## Ca<sub>5</sub>Au<sub>2</sub>Pb<sub>4</sub> intermetallic (Pbam), (320)-oriented surface
DFT-r2SCAN results
surface energy: 0.72 J/m²

## Th<sub>3</sub>Ta<sub>2</sub>N<sub>7</sub> (thorium tantalum nitride) (I4/mmm)
DFT-r2SCAN results
density: 11.46 g/cm³
energy above competing phases: 106 meV/atom
cohesive energy: 7.22 eV/atom
states at Fermi level: 0.23 per eV per atom